DFT results

Mn2SiO4 (Pnma) | LDA | Mn spin moment 4.00 μB [expt.: ordered moment 4.33 μB (tephroite, single crystal, for Mn, 20 K, M2 site, antiferromagnetic component, in applied magnetic field, polarized neutron diffraction)]